- Ru (P6₃/mmc, No. 194), arsenic atoms randomly occupying ruthenium lattice sites, 12.0 defects per 100 lattice sites: PBEsol closest As···As contact 2.77 Å, d_min(As–Ru) 2.39 Å, closest Ru···Ru contact 2.52 Å